{"formula": "cadmium lead oxide CdPbO₃", "sg": "R3̄", "xc": "SevenNet-0 (machine-learned potential)", "remark": "without LO-TO splitting", "highest optical phonon frequency at Γ [cm⁻¹]": 499}
{"formula": "VMnIrRh", "sg": "Pmmm", "xc": "PBEsol", "remark": "doubtful; without LO-TO splitting", "highest optical phonon frequency at Γ [cm⁻¹]": 246}
{"formula": "Fr3HI2", "sg": "P-3m1", "xc": "PET-MAD-S 1.6+D3(BJ) (machine-learned potential)", "remark": "without LO-TO splitting", "highest optical phonon frequency at Γ [cm⁻¹]": 342}
{"formula": "ordered In₀.₅Al₀.₅As", "sg": "P3m1", "xc": "LDA", "remark": "without LO-TO splitting", "highest optical phonon frequency at Γ [cm⁻¹]": 350}
{"formula": "strontium boride", "sg": "Pm3̄m", "case": "-1.5% uniaxial strain along [110]", "xc": "r2SCAN", "remark": "without LO-TO splitting", "highest optical phonon frequency at Γ [cm⁻¹]": 1222}
{"formula": "SnGe₁₂Pb₃", "sg": "Pm", "xc": "PET-OMat-S (machine-learned potential)", "remark": "without LO-TO splitting", "highest optical phonon frequency at Γ [cm⁻¹]": 253}
{"formula": "Sn2Sb2O7", "sg": "C2/m", "xc": "SevenNet-0 (machine-learned potential)", "remark": "without LO-TO splitting", "highest optical phonon frequency at Γ [cm⁻¹]": 605}
{"formula": "calcium copper beryllium phosphide Ca₃Cu₂Be₂P₄", "sg": "P3̄m1", "xc": "PBEsol", "remark": "without LO-TO splitting", "highest optical phonon frequency at Γ [cm⁻¹]": 521}